- BaRhWO6 [P312]: r2SCAN density 6.307 g/cm³, mean distance to the nearest neighbour 2.022 Å, lattice constant a 5.278 Å, lattice constant c 5.675 Å, mean distance from the W site to its 6 nearest neighbours 1.930 Å
- LaCuSO [R3m]: MACE-MPA-0 (machine-learned potential) elastic constant C44 5.50 GPa, Poisson's ratio (Hill average) 0.398
- Ta₄V₆GeSi [P3̄m1], +2% (0001) biaxial strain: r2SCAN density of states within about 0.4 eV of the Fermi level 1.045 states/eV per atom, energy relative to the unstrained cell 9.527 meV/atom, mean in-plane stress, positive in tension 4.487 GPa
- CdMgO₂ [Cmc2₁]: PBEsol volume 13.0 Å³ per atom